Calculated properties

AgBi4Cu2 [R-3m]; HSE06 hybrid DFT; formation enthalpy 0.09 eV per atom
C3La2V2 [C2/m]; rMS-RPBEl (remark: doubtful: it includes the strain energy of another functional's geometry); formation enthalpy -0.34 eV per atom
BiNb2O6 [C2/m]; MACE-MPA-0 (machine-learned potential); formation enthalpy -2.37 eV per atom
N3V4 [I4/mmm]; PET-MAD-S 1.6 (machine-learned potential); formation enthalpy -1.19 eV per atom
Hf2Nb3MoN6 [Amm2]; HSE06 hybrid DFT; formation enthalpy -1.20 eV per atom
Zn2WO4 [C2/c]; DFT (PBEsol); formation enthalpy -1.62 eV per atom
GaRhZr [P-62m]; DFT (PBEsol); formation enthalpy -0.86 eV per atom
silver aluminum selenide [I4/mcm]; PET-MAD-S 1.6 (machine-learned potential); formation enthalpy -0.59 eV per atom
InPd2Sn [Pmmm]; DFT (PBEsol); formation enthalpy -0.34 eV per atom
MoTe8TiW2 [Pmm2]; rev-vdW-DF2; formation enthalpy -0.21 eV per atom
Lu2NbO8Ta [P-1]; MACE-MPA-0 (machine-learned potential); formation enthalpy -3.38 eV per atom
tin dioxide [Pbca]; AM05 (remark: doubtful: it includes the strain energy of another functional's geometry); formation enthalpy -1.58 eV per atom [experiment: SnO2 (tetragonal, P42/mnm): formation enthalpy -577.6 kJ/mol (298.15 K)]
Ag3Au3In5Pd [P3m1]; N12; formation enthalpy -0.03 eV per atom
Sn3C2Si3 [P3m1]; HSE06 hybrid DFT (remark: doubtful: it includes the strain energy of another functional's geometry); formation enthalpy 0.28 eV per atom
C6Mo3Ti2W [P-3m1]; HSE06 hybrid DFT; formation enthalpy -0.27 eV per atom
CrCsS7Sb2 [C2]; SevenNet-l3i5 (machine-learned potential); formation enthalpy -0.40 eV per atom